Simulation summary

Formula & Symmetry & Case & Theory & Remark & Result \\
\hline
tetragonal CsCd$_{4}$As$_{3}$(102) surface & P4/mmm & Cd termination above Cd and As, from the bulk band edges & HSE & - & valence band maximum below the vacuum level 4.1 eV \\
hexagonal BaPdAs & P$\bar{6}$m2 & barium vacancy migration, path: the easiest & r2SCAN+rVV10 on a learned potential's paths & - & activation energy for migration 1.48 eV \\
orthorhombic La$_{3}$MoO$_{7}$(010) surface & P2$_{1}$2$_{1}$2$_{1}$ & 2 O (out of 3 O) termination above half a plane of La$_{2}$Mo$_{2}$, O (out of 3 O), O, La$_{4}$O$_{6}$, O, 3 O and La$_{2}$Mo$_{2}$ & r2SCAN+U & - & surface formation energy 1.1 J/m² \\
Mo$_{x}$V$_{1-x}$B (x = 0.233) & Cmcm & substitutionally disordered alloy & r²SCAN & - & mean atomic volume 9 A^3/atom \\
Rh2MnGa & Fm-3m & (100) surface, ending in 2 Rh over MnGa and, on the other side, ending in MnGa over 2 Rh & r²SCAN & - & average surface energy 2.36 J/m²; azimuthally averaged mean surface stress (tensile > 0) 1.2 N/m \\
Li4Ce3Ge4 & Immm & (100) surface, ending in Li4Ce3Ge4 over Li4Ce3Ge4 & r²SCAN & - & surface formation energy 1.1 J/m² \\
hexagonal K$_{6}$Na$_{3}$GaSb$_{4}$ & P6$_{3}$/mmc & substitutional magnesium on the sodium site ($\mathrm{Mg_{Na}}$) & HSE & further charges may be stable & E(+/0) - E$_{VBM}$ 1.35 eV; donor ionization energy (+/0) 0.03 eV \\
cubic Co$_{4}$B$_{6}$O$_{13}$(100) surface & I$\bar{4}$3m & half a plane of B termination above 2 Co, from the bulk band edges & HSE & - & valence band maximum below the vacuum level 8.0 eV \\
alpha-SnO & P4/nmm & F on O's site next to F on O's site & r²SCAN & - & lowest obtained energy ΔE$_{min}$ at 3.81 Å defect spacing and charge +2, measured from the closest-pair configuration 0.18 eV; lowest obtained energy ΔE$_{min}$ at 4.94 Å defect spacing and charge +2, measured from the closest-pair configuration -0.01 eV \\
monoclinic Ba$_{2}$Ir & C2/m & - & r2SCAN+rVV10 & - & basal spacing of the crystal 7.56 Å; distance of closest approach between atoms of different layers 4.79 Å \\
X1-Lu$_{2}$SiO$_{5}$ & - & substitutional chlorine on the oxygen site ($\mathrm{Cl_{O}}$), on the 4e position, fractional coordinates 0.29, 0.06, 0.3 & HSE & - & E(+/−) - E$_{VBM}$ 4.98 eV; E$_{CBM}$ - E(+/−) 1.37 eV \\
orthorhombic ScPtGe(001) surface & Pnma & Sc termination above PtGe & r²SCAN & - & displacement of surface scandium atoms away from the middle of the slab -0.34 Å \\